Calculated properties

* bare TiN(100), (cyclopentadienyl)indium adsorbed on a full inhibitor layer of aniline (bound by aniline → C6H6N* + ½ H2; 4.5 per nm²), 1.78 nm² cell: r2SCAN+rVV10 (remark: its electronic state is in doubt) min. d(H···H) between adsorbate and inhibitor 2.34 Å, vertical position of the precursor's In atom relative to the topmost non-hydrogen atom of the unperturbed layer, positive above 5.1 Å, total Bader charge of the adsorbed molecule 0.01 e
* amorphous HfO<sub>2</sub> with 6.7×10¹⁴ OH/cm², reaction Hf(NEtMe)4 → HfC12H32N4(H)* (in which the surface's O-H bond parts, with what it took from the surface in brackets; Hf(NEtMe)4 = tetrakis(ethylmethylamido)hafnium) at a full inhibitor layer of bis(dimethylamino)dimethylsilane (bound by SiMe2(NMe2)2 + H* → SiC4H12N* + C2H7N; 1.7 per nm²), A = 1.19 nm², P = 10 Pa: transition-state theory on rev-vdW-DF2//r2SCAN+rVV10 (remark: not checked against measurements; one patch of a glass that a learned potential made; with estimated vibrations) log10 of the rate constant from the adsorbed state in s⁻¹ at 250 °C 5.8, lg(r<sub>f</sub> / s⁻¹) per site, reverse reaction excluded, T = 250 °C -3.5
* W(110) (clean surface), reaction MoCl5 → MoCl4* + Cl* at a full inhibitor layer of imidazole (bound by imidazole → C3H3N2* + ½ H2; 6.1 per nm²), A = 1.48 nm², P = 10 Pa: transition-state theory on optB88-vdW//r2SCAN+rVV10 (remark: not checked against measurements; each molecule is taken to wait as the bound ion; other bonds change too; the adsorbed precursor is ionized, so this holds only at about one per cell; the inhibitors move aside, over an unknown barrier; the product can fall back, so it assumes a further step that takes 1 s; with estimated vibrations) log10 of the site-normalised net rate (s⁻¹) at 250 °C, parallel reactions not considered -10.9, log10 of the site-normalised net rate (s⁻¹) at 400 °C, parallel reactions not considered -8.7, log10 of the site-normalised net rate (s⁻¹) at 550 °C, parallel reactions not considered -7.2
* disordered RuO<sub>2</sub> adlayer on Ru(0001) with surface OH coverage of 3.8 per nm² (model of native RuOx on Ru), reaction C4H12NOSi* + H* → C4H13NOSi at a full inhibitor layer of bis(dimethylamino)dimethylsilane (bound by SiMe2(NMe2)2 + H* → SiC4H12N* + C2H7N; 1.9 per nm²), simulation cell cross-section 1.57 nm²: r2SCAN+rVV10 (remark: this method missed its lab check on layers' densities and losses; one patch of a glass that a learned potential made) activation barrier 0.35 eV, heat of reaction at the DFT energy level (ΔE), to adsorbed products 0.22 eV, ΔE<sub>r</sub> (gaseous product desorbed) 2.23 eV, byproduct desorption energy, E<sub>des</sub> 2.02 eV
* Co(0001) (clean surface), reaction Hf(MeCp)2Me2 → C14H19Hf* + H* (by C-H scission; Hf(MeCp)2Me2 = dimethylbis(methylcyclopentadienyl)hafnium), simulation cell cross-section 1.47 nm²: r2SCAN+rVV10 d<sub>TS</sub>(C–H) of the bond cleaved in the reaction 1.62 Å, lower limit of the transition-state imaginary frequency 914 cm⁻¹, zero-point energy correction to the transition-state energy relative to the separated reactants -0.30 eV
* wurtzite-phase ZnO(0001) hydroxylated to a coverage of 5.6 bridge-bonded OH per nm², reaction MoCl5 → MoCl4* + Cl* at a full inhibitor layer of aniline (bound by aniline + OH* → C6H6N* + H2O; 4.9 per nm²), A = 1.44 nm², P = 10 Pa: transition-state theory on r2SCAN+rVV10 (remark: not checked against measurements; a structure isn't fully relaxed; from a constrained structure, not a true saddle; the adsorbed precursor is ionized, so this holds only at about one per cell; the polar slab has an unscreened field; with estimated vibrations) log10 of the pre-exponential factor for the reaction from the adsorbed state in s⁻¹ at 400 °C 12.0, log10 of the rate constant from the adsorbed state in s⁻¹ at 400 °C -41.8
* a-MoO<sub>3</sub> with 4.1 OH/nm² (Mo native oxide model), reaction O-H* + MoCl5 → O-MoCl4* + HCl at a full inhibitor layer of acetic acid (bound by AcOH + OH* → C2H3O2* + H2O; 4.1 per nm²), less one molecule per cell,, simulation cell cross-section 1.46 nm²: optB88-vdW//r2SCAN+rVV10 (remark: not checked against measurements; a structure isn't fully relaxed; one patch of a glass that a learned potential made; the reference layer relaxed to a lower form) net reaction energy with reactants and products at infinite separation -0.07 eV
* OH-covered Cu<sub>2</sub>O(100) (5.6 bridging OH per nm²), a model for native Cu oxide, reaction O-[C6H11]* + Ru(EtCp)2 → O-Ru(EtCp)* + [C6H11]EtCp (Ru(EtCp)2 = bis(ethylcyclopentadienyl)ruthenium) at a full inhibitor layer of 3-hexyne (bound by hexyne + H* → C6H11*; 2.8 per nm²), less one molecule per cell,, simulation cell cross-section 1.43 nm²: HSE06-D3(BJ)//r2SCAN+rVV10 (remark: not checked against measurements) reaction energy with the products still adsorbed, referenced to the separated reactants 1.78 eV, net reaction energy with reactants and products at infinite separation 2.01 eV
* La<sub>2</sub>O<sub>3</sub>(0001) (hexagonal, hydroxylated, 10.0 OH/nm²), reaction MoCl5 → MoCl4* + Cl*, simulation cell cross-section 1.20 nm²: HSE06-D3(BJ)//r2SCAN+rVV10 (remark: r2SCAN+rVV10 missed its lab check on barriers; a higher saddle may lie on the way; a lower path may exist; includes a rearrangement of the surface; other bonds change too; the slab has a lower form; the surface has many forms, and lower ones may exist) ΔE‡ (from the adsorbed state) 0.23 eV
* Cu(111) (clean surface), reaction HfCp(OMe)3 → Hf(OMe)3* + C5H5* (HfCp(OMe)3 = (cyclopentadienyl)trimethoxohafnium) at a full inhibitor layer of aniline (bound by aniline → C6H6N* + ½ H2; 5.4 per nm²), less one molecule per cell,, simulation cell cross-section 1.48 nm²: r2SCAN+rVV10 (remark: not checked against measurements; from a constrained structure, not a true saddle; the top may be a constrained point on the way into the layer) ΔE‡ relative to the separated reactants 1.16 eV, ΔE‡ shift of the TS level by the inhibitor (inhibited − uninhibited, best site on each) 1.73 eV
* theta-TaN(0001), NH-terminated, with NH filling all sites of the next N layer, aniline adsorbed, simulation cell cross-section 0.89 nm²: rev-vdW-DF2//r2SCAN+rVV10 (remark: not checked against measurements; a structure isn't fully relaxed; its electronic state is in doubt) molecular adsorption energy (negative if bound) -0.50 eV
* hydroxylated monoclinic ZrO2(-111), with 4.5 bridging OH per nm², MoCl5 adsorbed on a full inhibitor layer of butanal (bound by butanal + H* → C4H9O*; 3.0 per nm²), less one molecule per cell,, 1.33 nm² cell: r2SCAN+rVV10 (remark: not checked against measurements) molecular adsorption energy (negative if bound) -1.60 eV